Computed values

r2SCAN gives an H atom (neighbours Zn at 1.74 Å (which has 3 O), In at 1.94 Å (4 O), In at 2.41 Å (4 O); nearest O at 2.76 and 2.91 Å) at an O vacancy holding one H (charge +1; as H on metal; the missing O was bonded to 3 In and 1 Zn; nearest metals Zn at 1.9 Å, In at 2.1 Å, In at 2.5 Å, In at 2.6 Å and Zn at 3.5 Å) in amorphous In-Ga-Zn-O (In:Ga:Zn = 2:1:1) (remark: such values missed their lab check, which had only other elements; a learned potential made the glass) a nuclear quadrupole coupling constant C_Q of ²H of 0.035 MHz and a quadrupolar asymmetry of 0.62.
r2SCAN gives an H atom (of a hydroxyl; nearest O at 0.981 and 1.86 Å; its O has In at 2.15 Å (which has 6 O), In at 2.24 Å (6 O), In at 2.39 Å (5 O)) at interstitial H (charge +1; as a hydroxyl; nearest metals Ga at 2.6 Å, In at 2.6 Å, Ga at 2.7 Å, In at 2.8 Å and In at 3.0 Å) in amorphous In-Ga-Zn-O (In:Ga:Zn = 2:3:1) (remark: such values missed their lab check, which had only other elements; a learned potential made the glass) a nuclear quadrupole coupling constant C_Q of ²H of 0.244 MHz and a quadrupolar asymmetry of 0.03.
LAK on r2SCAN geometries gives an H atom (neighbours Ga at 1.63 Å (which has 4 O), In at 2.24 Å (5 O); nearest O at 2.49 and 2.52 Å) at an O vacancy holding one H (charge -1; as H on metal; the missing O was bonded to 2 Ga and 1 Zn; nearest metals In at 2.0 Å, In at 2.1 Å, In at 2.4 Å, Ga at 2.8 Å and Ga at 3.5 Å) in amorphous InGaZnO4 (remark: such values missed their lab check, which had only other elements; a learned potential made the glass; it may ionize in a larger cell; metals trap two of the electrons, and in HSE06 such forms are almost never as stable as charge +1) a nuclear quadrupole coupling constant C_Q of ²H of 0.050 MHz and a quadrupolar asymmetry of 0.28.
LAK on r2SCAN geometries gives an H atom (neighbours Ga at 1.62 Å (which has 4 O), Ga at 2.04 Å (4 O), Ga at 2.18 Å (4 O); nearest O at 2.44 and 2.45 Å) at an O vacancy holding one H (charge +1; as H on metal; the missing O was bonded to 3 Ga; nearest metals Ga at 1.7 Å, Ga at 2.0 Å, Ga at 2.0 Å, Ga at 2.9 Å and Ga at 3.1 Å) in amorphous Ga2O3 (remark: such values missed their lab check, which had only other elements; a learned potential made the glass) a nuclear quadrupole coupling constant C_Q of ²H of 0.071 MHz and a quadrupolar asymmetry of 0.34.
LAK on r2SCAN geometries predicts that an H atom (neighbours Ga at 1.64 Å (which has 3 O), In at 2.02 Å (5 O); nearest O at 2.52 and 2.60 Å; H at 2.21 Å) at an O vacancy holding two H (charge 0; as two H on metals; the missing O was bonded to 1 In and 2 Ga; nearest metals Ga at 1.9 Å, Ga at 2.0 Å, In at 2.2 Å, In at 3.5 Å and Ga at 3.7 Å) in a-InGaO (In:Ga = 1:1) (remark: such values missed their lab check, which had only other elements; a learned potential made the glass) has a nuclear quadrupole coupling constant C_Q of ²H of 0.085 MHz and a quadrupolar asymmetry of 0.09.
HSE06 on r2SCAN geometries predicts that an H atom (neighbours In at 1.81 Å (which has 5 O), Zn at 1.99 Å (4 O); nearest O at 2.52 and 2.71 Å; H at 2.16 Å) at an O vacancy holding two H (charge 0; as two H on metals; the missing O was bonded to 3 In and 1 Zn; nearest metals Zn at 2.1 Å, In at 2.2 Å, In at 2.3 Å, In at 2.5 Å and Zn at 3.1 Å) in amorphous In-Ga-Zn-O (In:Ga:Zn = 4:2:3) (remark: such values missed their lab check, which had only other elements; a learned potential made the glass) has a nuclear quadrupole coupling constant C_Q of ²H of 0.059 MHz and a quadrupolar asymmetry of 0.07.
HSE06 on r2SCAN geometries predicts that an H atom (of a hydroxyl; nearest O at 0.995 and 1.68 Å; its O has In at 2.14 Å (which has 6 O), In at 2.25 Å (6 O), In at 2.27 Å (6 O)) at an O vacancy holding two H (charge +2; as one H on metal and a hydroxyl; the missing O was bonded to 1 In and 2 Ga; nearest metals In at 1.8 Å, Ga at 1.8 Å, Ga at 2.7 Å, Ga at 2.9 Å and Ga at 3.5 Å) in a-InGaO (In:Ga = 3:1) (remark: such values missed their lab check, which had only other elements; a learned potential made the glass) has a nuclear quadrupole coupling constant C_Q of ²H of 0.202 MHz and a quadrupolar asymmetry of 0.01.